Calculated properties

Task: estimate the r2SCAN meta-GGA result for the (001) surface of monoclinic HfO2 in P21/c (10.5 Å film).
Answer: mean nearest-neighbour (NN) spacing 1.995 angstrom, height difference between the highest and lowest nuclei in the film 9.895 angstrom and minimum distance between any two atoms 1.964 angstrom

Task: estimate the DFT (PBEsol) result for a Ni4GeSi(100) slab in Pmn21 (7.5 Å film).
Answer: mean nearest-neighbour (NN) spacing 2.335 angstrom, height difference between the highest and lowest nuclei in the film 6.178 angstrom and minimum distance between any two atoms 2.273 angstrom

Q: What does DFT (PBEsol) give for a NaZnP(100) slab in P4/nmm (10.0 Å film)?
A: The mean nearest-neighbour (NN) spacing is 2.584 angstrom, the height difference between the highest and lowest nuclei in the film is 8.163 angstrom and the minimum distance between any two atoms is 2.301 angstrom.

Task: estimate the PBE+D3(BJ) result for a 2D sheet of Sn4S5Se3 in Pm (2 layers).
Answer: mean nearest-neighbour (NN) spacing 2.614 angstrom, thickness between the outermost atoms 9.220 angstrom and mean interlayer spacing ⟨d⟩ 5.921 angstrom

Q: What does DFT (PBEsol) give for a Cd5S2SeTe2(11-20) slab in R3m (6.5 Å film)?
A: The mean nearest-neighbour (NN) spacing is 2.592 angstrom, the height difference between the highest and lowest nuclei in the film is 5.144 angstrom and the minimum distance between any two atoms is 2.457 angstrom.

Q: What does DFT (PBE) give for a Sn3PtTe8(10-10) slab in P-3m1 (7.4 Å film)?
A: The mean nearest-neighbour (NN) spacing is 2.846 angstrom, the height difference between the highest and lowest nuclei in the film is 8.715 angstrom and the minimum distance between any two atoms is 2.678 angstrom.

Task: estimate the DFT (PBEsol) result for a B1 PbSe(001) slab (15.3 Å film).
Answer: mean nearest-neighbour (NN) spacing 2.933 angstrom, height difference between the highest and lowest nuclei in the film 12.08 angstrom and minimum distance between any two atoms 2.884 angstrom

Q: What does DFT (PBEsol) give for a Sc3Ga2N5(100) slab in C2/m (13.5 Å film)?
A: The mean nearest-neighbour (NN) spacing is 2.066 angstrom, the height difference between the highest and lowest nuclei in the film is 12.41 angstrom and the minimum distance between any two atoms is 1.885 angstrom.

Q: What does DFT (PBEsol) give for the (100) surface of Ni3Sn in Pmmn (6.3 Å film)?
A: The mean nearest-neighbour (NN) spacing is 2.529 angstrom, the height difference between the highest and lowest nuclei in the film is 4.473 angstrom and the minimum distance between any two atoms is 2.497 angstrom.

Q: What does DFT (PBE) give for the (11-20) surface of RuIr in P-6m2 (6.8 Å film)?
A: The mean nearest-neighbour (NN) spacing is 2.602 angstrom, the height difference between the highest and lowest nuclei in the film is 5.206 angstrom and the minimum distance between any two atoms is 2.598 angstrom.

Q: What does DFT-LDA give for a half-Heusler LuPtBi(110) slab (9.2 Å film)?
A: The mean nearest-neighbour (NN) spacing is 2.737 angstrom, the height difference between the highest and lowest nuclei in the film is 7.348 angstrom and the minimum distance between any two atoms is 2.630 angstrom.

Q: What does PBE+D3(BJ) give for a 2D sheet of Bi2Sb4Se3Te6 in C2/m (2 layers)?
A: The mean nearest-neighbour (NN) spacing is 2.989 angstrom, the thickness between the outermost atoms is 17.11 angstrom and the mean interlayer spacing ⟨d⟩ is 9.907 angstrom.